DFT results

Within HSE06, ZrCoH3 (Cmcm) is found to have a computed E_g of 0.00 eV. Within HSE06, C28H34Cl4Cu2N4O2 (P1) is found to have a computed E_g of 2.86 eV. CsLaS2 (R-3m) was studied in GW (G₀W₀@r²SCAN), where its computed E_g equals 3.87 eV. Within HSE06, MgMn4S6 (P-1) is found to have a computed E_g of 0.42 eV. Within HSE06, Ca2CuN2 (I4/mmm) is found to have a computed E_g of 0.00 eV. Within r²SCAN+U, MgCoMn3O8 (R-3m) is found to have a computed E_g of 1.74 eV. Mg2Si2AsP3 (C2) was studied in HSE06, where its computed E_g equals 1.93 eV. C24H23NO5S (P1) was studied in r²SCAN+rVV10, where its computed E_g equals 2.23 eV.